Calculated properties

formula; space group; case; method; remark; result
Hf5Ge3; P63/mcm; dilute P solute; r2SCAN meta-GGA; it replaces Ge; "heat of solution at saturation 0.43 eV; change of volume -4.3 Å³ per solute atom"
GaLiMg₂; Fm3̄m; dilute-limit Mn incorporation; r2SCAN meta-GGA; it replaces Mg; "heat of solution at saturation 0.23 eV; change of volume -8.8 Å³ per solute atom; solute moment 4.0 μB"
vanadium digermanide; P6₂22; dilute-limit Mn incorporation; r2SCAN meta-GGA; it replaces Ge; "heat of solution at saturation 0.41 eV; change of volume 1.4 Å³ per solute atom; solute moment 3.6 μB"
ThRh2Ge2; I4/mmm; dilute Sn solute; r2SCAN meta-GGA; it replaces Ge; "heat of solution at saturation 0.54 eV; change of volume 8.3 Å³ per solute atom"
Ni3Rh3S8; R-3m; dilute Al solute; r2SCAN meta-GGA; it replaces Ni; "heat of solution at saturation 0.19 eV; change of volume 6.9 Å³ per solute atom"
CoGa₂Zr₆; P6̄2m; dilute-limit Si incorporation; r2SCAN meta-GGA; it replaces Ga; "heat of solution at saturation 0.30 eV; change of volume -3.2 Å³ per solute atom"
Zr3Ti2Ga3; P63/mcm; dilute Te solute; r2SCAN meta-GGA; it replaces Ga; "heat of solution at saturation -0.41 eV; change of volume 4.7 Å³ per solute atom"
tetragonal tin monoxide; -; dilute-limit Si incorporation; r2SCAN+rVV10; it replaces Sn; "heat of solution at saturation 3.65 eV; change of volume -9.0 Å³ per solute atom; strongest binding with a neighbouring vacancy 1.66 eV"